Computed values

monoclinic Rb3NpGe2O8 (C2/m) by r²SCAN -> μ0M 0.096 T
BiCu3O2(SeO3)2Cl (Pmmn) by r²SCAN+U+rVV10 -> μ0M 0.16 T
monoclinic silver aluminum fluoride (Ag2AlF6) (P2_1/c) by r²SCAN -> μ0M 0.092 T, spin polarization at the Fermi level -100 %
rhombohedral sodium indium uranium chloride (NaIn2UCl6) (R3) by r²SCAN+U -> μ0M 0.11 T
monoclinic rubidium uranium neptunium sulfide (Rb3UNp2S6) (C2/m) by r²SCAN+rVV10 -> μ0M 0.37 T
monoclinic La-Sc-In compound La2ScIn2 (C2/m) by r²SCAN -> μ0M 0.023 T, spin polarization at the Fermi level 11 %
Ni14CuZn (Amm2) by r²SCAN -> μ0M 0.62 T, spin polarization at the Fermi level -68 %
trigonal barium technetium oxide (Ba6Tc3O14) (P3) by r²SCAN -> μ0M 0.14 T